Computed values

compound & system & functional & remark & result \\
\hline
AlN(0001), with NH2 on three in four of the top Al atoms and NH3 on the rest, then modified (NH2 replaced by F: 1.0 per nm²) & recoil ejection of F from the surface, kick along the outward normal to the F atom, which has 1 F-Al bond to the surface and lies 0.80 Å below the highest atom, 1.00 nm² cell at 0 K, one trajectory after a recoil of 9.106 eV & r2SCAN molecular dynamics & - & greatest force pulling the F back 2.59 eV/Å; rise of the F at the greatest force 0.45 Å; angle of its flight from the normal (as the F comes clear) 1 degrees; kinetic energy of its lateral motion (as the F comes clear) 0.00 eV; kinetic energy of the slab (as the F comes clear) 0.47 eV; largest displacement in the slab (as the F comes clear) 0.47 Å \\
adsorbate-free Ru(0001) & loss peak (mostly the antisymmetric C-H stretch of CH3 bonded to Si) in the infrared difference spectrum (after less before, reacting groups only, field normal to the surface, 20 cm-1 line width) of the step SiMe3* → SiMe2* + Me* (earlier: SiMe3(NMe2) dissociates at its bond to NMe2), in-plane cell area of 1.0 nm² & r2SCAN+rVV10 & not checked against measurements; the product may have lower forms & infrared intensity lost (per cell, as that of one line of the same height) 2.5 km/mol \\
As replacing In near the interface of HfO2 on In-terminated InAs(001) & site bound to 2 As and 2 O in InAs, 0.9 Å from interface 2, where its lower cation-terminated (001) face meets HfO2 & TASK & one site in one model; the same calculation in HSE06 missed its lab check & transition level above valence band of InAs (+2/0) 0.50 eV \\
low-cristobalite SiO2(101) (single-silanol coverage: 4.9 nm⁻²) & band of the O-H stretch of hydrogen-bonded OH bonded to Si (one mode per cell) at the reacting site before the step Ga-O-H* + HfCl4 → Ga-O-HfCl3* + HCl (earlier: GaMe3 binds at O-H and loses Me as CH4, then H2O replaces the grafted group's Me with OH, releasing CH4 (twice)), in-plane cell area of 1.6 nm² & rev-vdW-DF2 & such values missed their lab check in r2SCAN+rVV10 & harmonic wavenumber 3458 cm-1 \\
bare Co(0001) & N atom (bonded to 3 C, and to Co of the surface) of intact adsorbed NMe3, coverage 1.19 per nm² & r2SCAN ΔSCF on r2SCAN+rVV10 geometries & not checked against measurements & core-level N 1s binding-energy shift (relative to N bonded to 3 C in gaseous NMe3, after adding the adsorbate-free surface's work function) 0.20 eV; initial-state part of the N 1s shift (relative to N bonded to 3 C in gaseous NMe3, after adding the adsorbate-free surface's work function) 2.77 eV; final-state (screening) part of the N 1s shift (relative to N bonded to 3 C in gaseous NMe3, after adding the adsorbate-free surface's work function) -2.57 eV \\
H-transfer step from adsorbed CH2OH to the Rh(100) surface, CH2OH* → HCHO* + H* & - & rev-vdW-DF2 & not checked against measurements & reaction energy (each species adsorbed separately) -0.49 eV \\
4H-SiC & defect pair of the C self-interstitial and a Sc atom occupying a Si lattice site (C(i)–Sc(Si)), Si k-site, spin moment 1 μB at q = 0, 0 μB at q = -1, not the ground-state structure at q = -1 but a metastable one & r2SCAN & such values missed their lab check & relaxation energy (charge 0, from the geometry of charge -1) 0.53 eV; Huang Rhys factor (charge 0, from the geometry of charge -1) 9.0; effective phonon energy (charge 0, along the 0/-1 configuration coordinate) 54 meV; relaxation energy (charge -1, from the geometry of charge 0) 0.53 eV; Huang Rhys factor (charge -1, from the geometry of charge 0) 8.3; effective phonon energy (charge -1, along the 0/-1 configuration coordinate) 58 meV \\
fluorinated monoclinic HfO2(001) surface with 7.6 bridging F atoms per nm² & surface Hf atom (bonded to 4 O and 2 F, and to N of the adsorbate; 1.1 Å below the adsorbate-free surface's top heavy atom) beside intact adsorbed N2, coverage 0.95 × 10¹⁴ cm⁻² & r2SCAN ΔSCF on r2SCAN+rVV10 geometries & its lab check passed, but had no case like this; one of several forms of this termination; the surface is metastable, as it has a lower form; its calibration, in a metal, may not carry over; less sure for a transition metal in a compound & core-level Hf 4f7/2 binding energy (from the vacuum level of the adsorbate-free surface, calibrated to one measured line) 22.78 eV \\
Pt(111)-(2×2) with 0.25 ML of O in fcc sites & Si atom (in C3H9Si; bonded to 3 C, and to O of the surface) of reacted SiMe3Cl (split into C3H9Si (on O) and Cl (on Pt)), coverage 0.94 × 10¹⁴ cm⁻² & PBEsol ΔSCF on r2SCAN+rVV10 geometries & its lab check passed, but had no case like this; other products may be lower & core-level Si 2p3/2 binding energy (from the Fermi level, calibrated to one measured line) 99.98 eV \\
cluster of 2 Mn atoms on the bare RuO2(110) surface & lowest-energy isomer identified, without surface reaction & RPBE & the same calculation in r2SCAN+rVV10 missed its lab check; the slab's magnetism may be an artefact & binding energy per atom against isolated adatoms (positive if bound) -0.17 eV; energy to detach one atom as an isolated adatom -0.34 eV; binding energy per atom against free atoms (positive if bound) 2.98 eV \\
bond cleavage in Co(CH2CHCH2)(CO)3* yielding Co(CH2CHCH)(CO)3* and H* on the Co/Si-terminated (100) facet of CoSi decorated with Si adatoms at 14.1 nm⁻² & in-plane cell area 1.56 nm² & harmonic transition-state theory on optB88-vdW//rev-vdW-DF2 & the same calculation in rev-vdW-DF2 missed its lab check on clean surfaces' barriers; the surface itself rearranges & log10 of the forward rate constant in s⁻¹ (200 °C) 4.3; log10 of the forward rate constant in s⁻¹ (300 °C) 6.0; log10 of the forward rate constant in s⁻¹ (400 °C) 7.1; log10 of the reaction probability per collision from the gas (300 °C) -4.2 \\
amorphous La2Si2O7 network & reaction Si-O + NH3 → Si-NH2 + H-O of one molecule with one Si-O bond, for a representative 1.71 Å bond between the Si under attack (bound to 4 O) and the leaving-group O (bound to 2 Si and 1 La, at 88° and 127° to the bond) & rev-vdW-DF2 on r2SCAN+rVV10 geometries & the same calculation in r2SCAN+rVV10 missed its lab check on reaction energies; a learned potential made the glass; other bonds change too; the search is unsure in glasses with a metal; includes a lasting rearrangement of the glass & reaction energy (from the free gas and the empty glass, negative if favourable) 1.16 eV \\